{"formula": "C30H24Cl2N8O2", "sg": "P-1", "xc": "r²SCAN+rVV10", "effective mass of electrons at an angle of 13° to the crystallographic a axis [m_0]": 3.1, "electron effective mass m* along a direction tilted 14° from the reciprocal axis b* [m_0]": 9.5}